DFT results

gaseous EtNH2, name: ethylamine
functional: r²SCAN-D4//ωB97X-D3(BJ)
remark: this method's mean absolute error is over its lab check's limit
vertical ionization energy: 9.22 eV

gaseous AlH(nBu), name: butylhydridoaluminium
functional: ωB97M-V//ωB97X-D3(BJ)
remark: not checked against measurements
vertical ionization energy: 6.83 eV
vertical electron affinity: 0.57 eV
adiabatic electron affinity: 1.03 eV
anion vertical detachment energy: 1.28 eV

gaseous ZrF(OH), name: fluoro(hydroxo)zirconium
functional: ωB97M-V//ωB97X-D3(BJ)
remark: not checked against measurements; a ground state's spin is unsure; not a one-electron transition, so may not be a spectrum's first strong band
vertical ionization energy: 6.75 eV

gaseous HOCl, name: hypochlorous acid
functional: PBE0-D3(BJ)//ωB97X-D3(BJ)
remark: not checked against measurements
vertical ionization energy: 11.11 eV
adiabatic ionization energy: 10.88 eV
adiabatic electron affinity (the anion is in loosely held pieces): 2.01 eV
anion vertical detachment energy (the anion is in loosely held pieces): 4.38 eV

gaseous CoBr2, name: cobalt dibromide
functional: B2GP-PLYP-D3(BJ)//ωB97X-D3(BJ)
remark: not checked against measurements
vertical ionization energy: 10.08 eV
vertical electron affinity: 2.86 eV
adiabatic electron affinity: 2.91 eV
anion vertical detachment energy: 2.99 eV

gaseous MgH(NEtMe), name: (ethylmethylamido)hydridomagnesium
functional: CCSD(T)//ωB97X-D3(BJ)
remark: not checked against measurements
vertical ionization energy: 7.53 eV
adiabatic ionization energy: 7.27 eV
adiabatic electron affinity: 0.21 eV
anion vertical detachment energy: 0.86 eV

gaseous Ge(SH)3, name: tris(sulfanyl)germanium
functional: CCSD(T)//ωB97X-D3(BJ)
remark: not checked against measurements
vertical ionization energy: 7.97 eV
adiabatic ionization energy: 6.98 eV
vertical electron affinity: 2.10 eV
adiabatic electron affinity: 2.88 eV
anion vertical detachment energy: 3.62 eV

gaseous WH3, name: tungsten trihydride
functional: PBE0-D3(BJ)//ωB97X-D3(BJ)
remark: not checked against measurements
vertical ionization energy: 8.68 eV
vertical electron affinity: 0.50 eV
adiabatic electron affinity: 0.89 eV
anion vertical detachment energy: 1.52 eV

gaseous NiMe, name: methylnickel
functional: CCSD(T)//ωB97X-D3(BJ)
remark: not checked against measurements
vertical ionization energy: 8.12 eV
adiabatic ionization energy: 8.09 eV
vertical electron affinity: 0.41 eV

gaseous ReF2, name: rhenium difluoride
functional: ωB97M-V//ωB97X-D3(BJ)
remark: not checked against measurements
vertical ionization energy: 9.89 eV
adiabatic ionization energy: 9.08 eV
vertical electron affinity: 2.05 eV
adiabatic electron affinity: 2.09 eV
anion vertical detachment energy: 2.17 eV

gaseous SiH3(OMe), name: methoxysilane
functional: PBE0-D3(BJ)//ωB97X-D3(BJ)
remark: not checked against measurements
vertical ionization energy: 10.42 eV
adiabatic ionization energy: 9.92 eV

gaseous InMe(nPr), name: methyl(propyl)indium
functional: r²SCAN-D4//ωB97X-D3(BJ)
remark: not checked against measurements
vertical ionization energy: 6.65 eV
adiabatic ionization energy: 5.72 eV
vertical electron affinity: 0.71 eV
adiabatic electron affinity: 1.17 eV
anion vertical detachment energy: 1.35 eV

gaseous MnBr2, name: manganese dibromide
functional: r²SCAN-D4//ωB97X-D3(BJ)
remark: not checked against measurements
vertical ionization energy: 9.71 eV
adiabatic ionization energy: 10.06 eV
vertical electron affinity: 1.39 eV
adiabatic electron affinity: 1.40 eV
anion vertical detachment energy: 1.45 eV

gaseous BOF, name: fluorooxoboron
functional: B2GP-PLYP-D3(BJ)//ωB97X-D3(BJ)
remark: not checked against measurements
vertical ionization energy: 13.52 eV
adiabatic ionization energy: 13.04 eV

gaseous Al(NCO)2, name: bis(isocyanato)aluminium
functional: CCSD(T)//ωB97X-D3(BJ)
remark: not checked against measurements
vertical ionization energy: 8.66 eV
adiabatic ionization energy: 7.60 eV
vertical electron affinity: 1.91 eV
adiabatic electron affinity: 2.48 eV
anion vertical detachment energy: 3.01 eV

gaseous GaFI, name: fluoroiodogallium
functional: PBE0-D3(BJ)//ωB97X-D3(BJ)
remark: not checked against measurements
vertical ionization energy: 9.06 eV
adiabatic ionization energy: 8.16 eV
adiabatic electron affinity: 2.98 eV

gaseous ZrCl3(OiPr), name: trichloro(isopropoxo)zirconium
functional: ωB97M-V//ωB97X-D3(BJ)
remark: not checked against measurements
vertical ionization energy: 11.00 eV
adiabatic ionization energy: 10.10 eV
vertical electron affinity: 0.24 eV
adiabatic electron affinity: 1.02 eV
anion vertical detachment energy: 1.90 eV

gaseous Ir(PF3), name: (trifluorophosphine)iridium
functional: CCSD(T)//ωB97X-D3(BJ)
remark: not checked against measurements
vertical ionization energy: 8.68 eV
adiabatic ionization energy: 8.40 eV

gaseous TaOBr, name: bromooxotantalum
functional: PBE0-D3(BJ)//ωB97X-D3(BJ)
remark: not checked against measurements; a ground state's spin is unsure
vertical ionization energy: 8.12 eV
adiabatic ionization energy: 7.85 eV
vertical electron affinity: 1.67 eV
adiabatic electron affinity: 1.75 eV

gaseous CuCl(CNMe), name: chloro(methyl isocyanide)copper
functional: ωB97M-V//ωB97X-D3(BJ)
remark: not checked against measurements; the double hybrid and the other functionals disagree
vertical ionization energy: 9.08 eV

gaseous Ti(NMe2)3, name: tris(dimethylamido)titanium
functional: B2GP-PLYP-D3(BJ)//ωB97X-D3(BJ)
remark: not checked against measurements
vertical ionization energy: 5.48 eV
adiabatic ionization energy: 5.30 eV

gaseous ZrF3(NH2), name: amidotrifluorozirconium
functional: ωB97M-V//ωB97X-D3(BJ)
remark: not checked against measurements
vertical ionization energy: 10.58 eV
adiabatic ionization energy: 9.81 eV
adiabatic electron affinity: 0.22 eV
anion vertical detachment energy: 1.50 eV

gaseous GaMe(O2CH), name: (formato)(methyl)gallium
functional: r²SCAN-D4//ωB97X-D3(BJ)
remark: not checked against measurements
vertical ionization energy: 7.96 eV
adiabatic ionization energy: 6.81 eV
vertical electron affinity: 0.94 eV
adiabatic electron affinity: 1.52 eV
anion vertical detachment energy: 2.08 eV

gaseous RhOBr2, name: dibromooxorhodium
functional: CCSD(T)//ωB97X-D3(BJ)
remark: not checked against measurements
vertical ionization energy: 9.93 eV
adiabatic ionization energy: 9.90 eV
vertical electron affinity: 2.88 eV
adiabatic electron affinity: 3.47 eV
anion vertical detachment energy: 3.97 eV